Calculated properties

At the HSE06 on r2SCAN geometries level, W-doped SnO2 (P42/mnm, 4.17% of Sn sites substituted, 1.1×10²¹ cm⁻³) (non-SOC calculation, ordered array of neutral impurities, host at its undoped r2SCAN lattice constants) (remark: not checked against measurements; unreliable, as the coarse k-mesh may polarize the carriers falsely; dopant states pin the Fermi level, so the carrier count is an estimate) shows a VBM spin splitting (minority − majority) of 0.000 eV and a conduction band edge spin splitting (minority minus majority) of 0.001 eV. At the r²SCAN level, fluorine at the Σ27 (115)[1-10] symmetric tilt boundary in face-centered cubic copper (solute coverage of one atom per 1.00 nm²) (remark: not checked against measurements) shows a FS segregation energy with the solute staying at the site exposed by cleavage, substitutional site in bulk Cu as zero (negative = bound) of -2.09 eV. According to HSE06 on r2SCAN geometries, a Ga atom (neighbours O at 1.84, 1.85 and 1.85 Å; nearest metal Ga at 3.14 Å; 1.63 Å from the defect) with the most spin in its sphere at an O vacancy (charge +1; the missing O was bonded to 1 In and 2 Ga; nearest metals Ga at 1.6 Å, In at 1.8 Å, Ga at 2.6 Å, Ga at 3.3 Å and In at 3.4 Å) in a-In-Ga-O (cation ratio In:Ga = 1:2) (remark: a learned potential made the glass; this form is never the stable one in HSE06) has a Ns↑ − Ns↓ in the atom's PAW sphere of 0.076 electrons, a p spin population ρp inside the atom's PAW sphere of 0.100 electrons and an on-site d spin population (PAW sphere) of 0.010 electrons. At the r2SCAN+rVV10 level, the band of the bend of OH bonded to two Hf (the highest in wavenumber of 3 such; 2 modes per cell) at the reacting site before the step O-H* + HfCp2Cl2 → O-Hf(C5H5)2Cl* + HCl on hydroxylated monoclinic HfO2(-111), with 2.3 terminal OH and 2.3 bridging OH per nm² (1.3 nm² cell) (remark: not checked against measurements; other bonds also changed, which the equation doesn't show) shows an IR intensity per cell with the field normal to the surface of 8.0 km/mol. According to optB88-vdW on rev-vdW-DF2 geometries, an ordered monolayer of the phosphonic acid C8H19O3P (R-PO(OH)2 → RPO3H* + ½ H2, R = octyl) on clean Pt(111) (molecular coverage 5 nm⁻², 1 per periodic cell) (remark: this kind of calculation missed its lab check; such changes were mostly too negative; noisy by about 0.05 eV; includes a rearrangement of the surface) has a work function shift relative to the uncoated surface of -2.27 eV. According to r2SCAN+rVV10 on rescaled r2SCAN geometries, the He interstitial (He_{i}) in cubic tungsten nitride (WN) (space group #221) (He dissolved from He gas into its most stable position, adjacent to 6 N) (remark: not checked against measurements) has a heat of solution without zero-point correction of 1.44 eV and an energy of dissolution (r2SCAN ZPVE included) of 1.57 eV. According to r²SCAN, Rh dissolved in cubic intermetallic PtAl2 (space group #225) (chemical potentials bounded by the elemental phases or spontaneous vacancy formation, competing compounds not considered) (remark: this method missed its lab check) has an equilibrium activation energy for diffusion by the Al vacancy mechanism, relative to its most stable site (Pt-rich limit) of 2.25 eV and an activation energy for Al-vacancy-mediated diffusion at equilibrium under Al-rich conditions, referenced to the most stable site of 7.11 eV. At the harmonic transition-state theory on r2SCAN+rVV10//rev-vdW-DF2 level, H loss from adsorbed CoH(PF3)4 to give Co(PF3)4* and H* on Co/Si-terminated CoSi(100) with 20.5 atoms/nm² of predeposited Co (supercell area of 1.56 nm²) (remark: the same calculation in rev-vdW-DF2 missed its lab check on clean surfaces' barriers; the energy of spin polarization is rev-vdW-DF2's; it may split as it lands; the slab's lower magnetic state isn't used; may be too fast, as any rise to the separated fragments isn't counted) shows a 200 °C forward rate constant, log10(k/s⁻¹) of 10.2, a 300 °C forward rate constant, log10(k/s⁻¹) of 10.7 and a 400 °C forward rate constant, log10(k/s⁻¹) of 11.0.